Simulation summary

When the reaction O-H* + HfCl4 → O-HfCl3* + HCl at a full inhibitor layer of benzoic acid (bound by PhCOOH + OH* → C7H5O2* + H2O; 5.0 per nm²) on a-HfO2 slab with 6.7 surface OH per nm² (1.19 nm² cell, gas at 10 Pa) is calculated with transition-state theory on ωB97M-V//r2SCAN+rVV10 (remark: not checked against measurements; from a constrained structure, not a true saddle; one patch of a glass that a learned potential made; with estimated vibrations), the log10(k/s⁻¹) from the adsorbed state at 250 °C is -23.3. We ran r2SCAN+rVV10 on the reaction C6H15Si* + H2 → C6H16Si + H* at a full inhibitor layer of butyl(dimethylamino)dimethylsilane (bound by SiMe2(nBu)(NMe2) + H* → SiC6H15* + C2H7N; 2.7 per nm²) on amorphous Al2O3 with 7.2 OH per nm² (1.11 nm² cell) (remark: one patch of a glass that a learned potential made; the slab has a lower form) and found that its q_B(reacting O, TS) from Bader charge analysis is -1.54 e and its q_B(reacting Si, TS) from Bader charge analysis is 2.97 e. We ran transition-state theory on r2SCAN+rVV10 on the reaction MoO2Cl2 → MoO2Cl* + Cl* at a full inhibitor layer of butanoic acid (bound by nPrCOOH → C4H7O2* + ½ H2; 5.6 per nm²) on bare TiN(100) slab (1.78 nm² cell, gas at 10 Pa) (remark: not checked against measurements; from a constrained structure, not a true saddle; its electronic state is in doubt; the adsorbed precursor is ionized, so this holds only at about one per cell; with estimated vibrations) and found that its activation energy for reaction out of the adsorbed state from the Arrhenius equation at 400 °C is 3.13 eV, its log₁₀ of the Arrhenius prefactor for the surface reaction starting from the adsorbed state, in s⁻¹, at 400 °C is 10.5 and its log10(k/s⁻¹) from the adsorbed state at 400 °C is -12.9. When the reaction Ru(tmm)(CO)3 → Ru(CO)3* + tmm* (Ru(tmm)(CO)3 = tricarbonyl(trimethylenemethane)ruthenium) on Ru(0001), with a full layer of H in fcc hollows (1.01 nm² cell) is calculated with RPBE//r2SCAN+rVV10 (remark: r2SCAN+rVV10 missed its lab check on barriers; the saddle may be that of another motion), the activation energy from the adsorbed state is 2.71 eV and the E_TS relative to the separated reactants is 3.00 eV. We ran rev-vdW-DF2//r2SCAN+rVV10 on the reaction Ru(EtCp)2 → C14H17Ru* + H* (by C-H scission; Ru(EtCp)2 = bis(ethylcyclopentadienyl)ruthenium) at a full inhibitor layer of pyridine (bound by pyridine → C5H4N* + H*; 2.0 per nm²), less one molecule per cell, on a-MoO3 with 4.1 OH/nm² (Mo native oxide model) (1.46 nm² cell) (remark: not checked against measurements; one patch of a glass that a learned potential made) and found that its ΔE, separated reactants → adsorbed products is 0.74 eV. We ran RPBE//r2SCAN+rVV10 on bis(N,N'-diisopropylacetamidinato)cobalt adsorbed on clean Cu(111) (1.48 nm² cell) (remark: not checked against measurements; a lower, reacted state exists; the adsorbed molecule has a nearly broken bond) and found that its adsorption energy of the intact molecule, negative when bound is 2.18 eV. When the reaction Ru(PhEt)(Et-chd·H)* + H2 → RuH(PhEt)* + Et-chd·H2 on β-Si3N4(0001) with 6.0 OH and 6.0 NH per nm², carrying the product of O-H* + Ru(PhEt)(Et-chd) → O-Ru(PhEt)(Et-chd·H)* (1.50 nm² cell) is calculated with HSE06-D3(BJ)//r2SCAN+rVV10 (remark: not checked against measurements; a lower path may exist; the slab has a lower form), the activation energy from the adsorbed state is 0.69 eV and the E_TS relative to the separated reactants is 0.59 eV. We ran transition-state theory on optB88-vdW//r2SCAN+rVV10 on the reaction Si2Cl6 → Si(SiCl3)Cl2* + Cl* at a full inhibitor layer of (dimethylamino)trimethylsilane (bound by SiMe3(NMe2) → SiC5H14N* + ½ H2; 2.0 per nm²) on clean W(110) (1.48 nm² cell, gas at 10 Pa) (remark: not checked against measurements; from a constrained structure, not a true saddle; other bonds change too; the inhibitors move aside, over an unknown barrier; the top may be a constrained point on the way into the layer; with estimated vibrations) and found that its log10 of net reaction events per site per second at 250 °C, disregarding competing reactions is -4.3, its log10 of net reaction events per site per second at 400 °C, disregarding competing reactions is -3.4 and its log10 of net reaction events per site per second at 550 °C, disregarding competing reactions is -2.8. We ran transition-state theory on optB88-vdW//r2SCAN+rVV10 on the reaction O-H* + Ru(EtCp)2 → O-Ru(EtCp)* + EtCpH (Ru(EtCp)2 = bis(ethylcyclopentadienyl)ruthenium) at a full inhibitor layer of (dimethylamino)trimethylsilane (bound by SiMe3(NMe2) + H* → SiC3H9* + C2H7N; 2.3 per nm²) on rutile SnO2(110) bearing 4.7 on-top (terminal) OH and 4.7 bridging OH per square nanometre (1.29 nm² cell, gas at 10 Pa) (remark: not checked against measurements; from a constrained structure, not a true saddle; its electronic state is in doubt; sensitive to the slab's thickness; with estimated vibrations) and found that its activation energy for reaction out of the adsorbed state from the Arrhenius equation at 250 °C is 5.50 eV, its log10(k/s⁻¹) from the adsorbed state at 250 °C is -38.6 and its decadic logarithm of the reaction probability per incident molecule at 250 °C is -51.3. We ran transition-state theory on rev-vdW-DF2//r2SCAN+rVV10 on (cyclopentadienyl)tris(dimethylamido)hafnium adsorbed on wurtzite-structure (B4) CoO(0001) with 5.7 bridging OH per nm², standing in for the native oxide of cobalt (1.40 nm² cell) (remark: not checked against measurements; includes a rearrangement of the surface; this method nearly closes the oxide's gap) and found that its Arrhenius desorption activation energy of the intact molecule at 250 °C is 1.17 eV, its log10 of the first-order rate constant for molecular desorption in s⁻¹ at 150 °C is 9.4 and its log10 of the first-order rate constant for molecular desorption in s⁻¹ at 250 °C is 12.1. When the reaction C5H10F3OSi* + H* → C5H11F3OSi at a full inhibitor layer of (dimethylamino)dimethyl(3,3,3-trifluoropropyl)silane (bound by SiMe2(C2H4CF3)(NMe2) + H* → SiC5H10F3* + C2H7N; 2.1 per nm²) on a-SiO2 slab with 4.1 surface OH per nm² (1.45 nm² cell) is calculated with transition-state theory on ωB97M-V//r2SCAN+rVV10 (remark: r2SCAN+rVV10 missed its lab check on layers' densities and losses; no saddle was found; one patch of a glass that a learned potential made; the reference surface relaxed to a lower form; the slab has a lower form), the log10 of net reaction events per site per second at 150 °C, disregarding competing reactions is -15.5, the log10 of net reaction events per site per second at 250 °C, disregarding competing reactions is -8.8, the log10 of net reaction events per site per second at 350 °C, disregarding competing reactions is -4.3 and the log10 of net reaction events per site per second at 450 °C, disregarding competing reactions is -1.1. When the reaction Si-H* + Hf(MeCp)2Me(OMe) → Si-Hf(MeCp)2(OMe)* + CH4 (Hf(MeCp)2Me(OMe) = methoxo(methyl)bis(methylcyclopentadienyl)hafnium) on Si(110) at 1 ML H coverage (one H on every top-layer Si) (1.25 nm² cell) is calculated with rev-vdW-DF2//r2SCAN+rVV10 (remark: not checked against measurements), the ΔE, separated reactants → adsorbed products is -0.61 eV, the reaction energy including product desorption, relative to the separated reactants is -0.44 eV, the ΔE, separated reactants → separated products, annealed surface is -0.66 eV and the energy of desorption of the volatile product is 0.17 eV. We ran transition-state theory on rev-vdW-DF2//r2SCAN+rVV10 on the reaction O-H* + MoCl5 → O-MoCl4* + HCl at a full inhibitor layer of trimethoxy(propyl)silane (bound by Si(nPr)(OMe)3 + H* → SiC5H13O2* + CH4O; 1.6 per nm²) on amorphous Ta2O5 with 4.7 OH per nm² (1.27 nm² cell, gas at 10 Pa) (remark: not checked against measurements; one patch of a glass that a learned potential made; the slab has a lower form; with estimated vibrations) and found that its activation energy for reaction out of the adsorbed state from the Arrhenius equation at 400 °C is 1.23 eV, its log10(k/s⁻¹) from the adsorbed state at 400 °C is 4.0 and its decadic logarithm of the reaction probability per incident molecule at 400 °C is -6.3. When the reaction Hf(NMe2)4 → C8H23HfN4* + H* (by C-H scission; Hf(NMe2)4 = tetrakis(dimethylamido)hafnium) on bare Ta(110) (1.23 nm² cell) is calculated with optB88-vdW//r2SCAN+rVV10 (remark: r2SCAN+rVV10 missed its lab check on barriers), the activation energy from the adsorbed state is 0.48 eV and the E_TS relative to the separated reactants is -2.43 eV.